Simulation summary

sulvanite-type copper vanadium selenide by DD-r2SCANH with spin-orbit coupling => excess of the least direct gap over the band gap by DD-r2SCANH 0.36 eV
ScNdRb2Se4 (space group R3m) by hybrid DFT (HSE06) (remark: 4f levels left out) => calculated band gap 2.4 eV